First-principles data

Q: What does r2SCAN give for NiAl (space group Pm-3m) (in uniaxial strain normal to (100), lateral lattice held) (remark: run without spin, though a magnetic state lies lower at the highest stress; past the first instability in r2SCAN)?
A: The smallest nickel–aluminum separation at maximum stress between atoms that were neighbours at zero strain is 3.02 Å and the longest Ni-Al distance at maximum stress among pairs that are neighbours in the undeformed lattice is 3.02 Å.